Simulation summary

When an Al vacancy near the interface of Si3N4 on the polar faces of Al0.25Ga0.75N (5.8 Å into the Al0.25Ga0.75N from interface 1, the metal face, (0001), of Al0.25Ga0.75N against Si3N4, at a site bonded to 4 N) is calculated with HSE06 (remark: one site in one model; the defect moves or rebonds away from this site; this method missed its lab check), the defect transition level above the valence band of Al0.25Ga0.75N for charge +4 → +3, without lattice relaxation after the transition is 0.80 eV, the E_rel (q: +4 → +3, after the vertical transition) is 0.71 eV and the configuration coordinate displacement ΔQ for the +4/+3 transition is 1.9 amu^½ Å. When V_N near the Al2O3/Al0.25Ga0.75N(0001) interface (0.9 Å into the Al0.25Ga0.75N from interface 2, the N face, (000-1), of Al0.25Ga0.75N against Al2O3, at a site bonded to 1 Al + 3 Ga) is calculated with HSE06 (remark: one site in one model; a metastable level; the defect moves or rebonds away from this site; includes a wider rearrangement of the stack; not converged with the cell's size; this method missed its lab check; includes rebonding), the defect transition level above the valence band of Al0.25Ga0.75N for charge +2 → +3, without lattice relaxation after the transition is 0.00 eV, the E_rel (q: +2 → +3, after the vertical transition) is 1.50 eV and the configuration coordinate displacement ΔQ for the +3/+2 transition is 19.5 amu^½ Å. When a Ga vacancy near the interface of SiO2 on the polar faces of Al0.25Ga0.75N (3.9 Å into the Al0.25Ga0.75N from interface 2, the N face, (000-1), of Al0.25Ga0.75N against SiO2, at a site bonded to 4 N) is calculated with HSE06 (remark: one site in one model; the defect moves or rebonds away from this site; includes a wider rearrangement of the stack; not converged with the cell's size; this method missed its lab check), the defect transition level above the valence band of Al0.25Ga0.75N for charge +4 → +3, without lattice relaxation after the transition is 0.96 eV, the E_rel (q: +4 → +3, after the vertical transition) is 0.84 eV and the configuration coordinate displacement ΔQ for the +4/+3 transition is 2.3 amu^½ Å.